{"formula": "α-MnO2", "case": "transition: Néel", "experiment": "MnO2 (phase not stated): Curie-Weiss temperature = -480 K", "xc": "HSE06 fit to orders", "molecular-field Néel point (HSE06 fit to ordered spin states) [K]": 110, "θCW (HSE06, fit to magnetic configurations) [K]": -59, "magnon bandwidth W from a fit to HSE06 energies of magnetic configurations [meV]": 22, "magnon speed from a fit to HSE06 energies of magnetic configurations [km/s]": 4.1}
{"formula": "trigonal K3Mg3Mn2Zn7P9", "sg": "No. 156", "xc": "r2SCAN meta-GGA", "E_form [eV/atom]": -0.6}
{"formula": "tetragonal Ti2NbO5", "sg": "No. 123", "xc": "r²SCAN+U", "E_form [eV/atom]": -2.9}
{"formula": "tetragonal Mn2TaO6", "sg": "No. 102", "xc": "r2SCAN meta-GGA", "shear modulus [GPa]": 87, "Young's modulus [GPa]": 230}
{"formula": "orthorhombic V3In2Sn5", "sg": "No. 38", "xc": "r2SCAN meta-GGA", "magnetic moment [μ_B/atom]": 0.0}
{"formula": "orthorhombic Ta24Os5Au3 (021)", "sg": "No. 21", "xc": "r2SCAN meta-GGA", "specific surface energy [J m⁻²]": 3.0}
{"formula": "orthorhombic SrCaSc2O5", "sg": "No. 62", "xc": "r2SCAN meta-GGA", "theoretical density [g/cm^3]": 4.20, "E_compound − E_competing phases [meV per atom]": 39, "crystal binding energy relative to isolated atoms [eV/atom]": 6.42}
{"formula": "triclinic ScSbF6", "sg": "No. 1", "xc": "r²SCAN+rVV10", "E_form [eV/atom]": -3.4}
{"formula": "monoclinic InAl3N4", "sg": "No. 8", "xc": "r2SCAN meta-GGA", "shear modulus [GPa]": 103, "Young's modulus [GPa]": 261}
{"formula": "CoGaB", "sg": "C2/m", "xc": "r2SCAN meta-GGA", "highest magnetic moment on any atom [Bohr magnetons]": 0.64, "μ_0M_s [T]": 0.00, "absolute value of the spin polarization at EF [%]": 0.00}
{"formula": "tetragonal In2TiOBr4", "sg": "No. 99", "xc": "r²SCAN+rVV10", "E_form [eV/atom]": -1.4}
{"formula": "triclinic Li(CF4)3(PF6)", "sg": "No. 2", "xc": "r²SCAN+rVV10", "lattice energy [kJ/mol]": 123.1}